{"compound": "isolated neutral F–W atom pair", "system": "lowest electronic state found, relative to the separated-atom limit", "method": "scalar-relativistic LDA", "remark": "not checked against measurements; lacks spin-orbit coupling, which matters here", "interaction energy (1.4 Å apart) [eV]": -0.469, "interaction energy (1.5 Å apart) [eV]": -3.548, "interaction energy (1.6 Å apart) [eV]": -5.296}
{"compound": "isolated neutral Re–Hg atom pair", "system": "lowest electronic state found, relative to the separated-atom limit", "method": "scalar-relativistic ωB97M-V", "remark": "not checked against measurements; lacks spin-orbit coupling, which matters here", "interaction energy (2 Å apart) [eV]": 5.986, "interaction energy (2.2 Å apart) [eV]": 2.618, "interaction energy (2.4 Å apart) [eV]": 1.095, "interaction energy (2.6 Å apart) [eV]": 0.413, "interaction energy (2.8 Å apart) [eV]": 0.111}